{"compound": "monoclinic HfO2(010) between TiN(001) electrodes with 7.5 more O per nm²", "system": "Hf atom (bonded to 7 O at 2.01 to 2.30 Å; 3.1 Å from the defect's centre; 3.1 Å into the monoclinic HfO2(010) from the electrode's outer plane) at interstitial H (2.1 Å into the monoclinic HfO2(010) from the electrode's outer plane) in a stack", "method": "r2SCAN ΔSCF", "remark": "atoms' shifts narrowly missed their lab check; one small model of the interface; the shift's zero is unsure by a few tenths of an eV; the frozen core made Hf's shifts 21% too large in test molecules", "Hf 4f XPS chemical shift relative to the average binding energy 3–5.5 Å from the metal electrode in defect-free monoclinic HfO2(010) [eV]": -0.01}
{"compound": "amorphous HfO2/amorphous In3GaZn2O8 heterostructure", "system": "Hf atom (bonded to 6 O at 1.98 to 2.26 Å; 2.6 Å from the defect's centre; 3.0 Å into the amorphous HfO2 from the interface) at interstitial H (charge +1; 0.7 Å into the amorphous HfO2 from the interface) in a stack", "method": "r2SCAN ΔSCF on HSE06 geometries", "remark": "atoms' shifts narrowly missed their lab check; one small model of the interface; the frozen core made Hf's shifts 21% too large in test molecules", "Hf 4f chemical shift from the average binding energy in the bulk-like region of the amorphous HfO2 in the absence of the defect [eV]": 0.49}
{"compound": "amorphous SiO2 with a monoclinic HfO2(001) overlayer", "system": "Hf atom (bonded to 6 O at 2.00 to 2.14 Å; 2.3 Å from the defect's centre; 4.2 Å into the monoclinic HfO2 from the interface) at an O vacancy (charge +2; 2.5 Å into the monoclinic HfO2 from the interface) in a stack", "method": "HSE06 ΔSCF", "remark": "atoms' shifts narrowly missed their lab check; one small model of the interface; the frozen core made Hf's shifts 21% too large in test molecules", "Hf 4f BE shift vs. the same atom without the defect [eV]": 0.32}
{"compound": "HfO2-covered Si(001)", "system": "Hf atom (bonded to 5 O at 2.01 to 2.17 Å and 1 Hf at 3.46 Å; 2.0 Å from the defect's centre; 6.7 Å into the amorphous HfO2 from the interface) at an O vacancy (charge 0; 6.6 Å into the amorphous HfO2 from the interface) in a stack", "method": "PBEsol ΔSCF on HSE06 geometries", "remark": "atoms' shifts narrowly missed their lab check; one small model of the interface; a final state kept from drawing electrons into an empty level; the frozen core made Hf's shifts 21% too large in test molecules", "Hf 4f chemical shift from the average binding energy in the bulk-like region of the amorphous HfO2 in the absence of the defect [eV]": -0.35, "Hf 4f initial-state shift with respect to the average binding energy in the interior of the amorphous HfO2 without the defect [eV]": -0.11, "Hf 4f binding energy shift arising from final-state effects, relative to the average line inside the amorphous HfO2 in the absence of the defect [eV]": -0.24}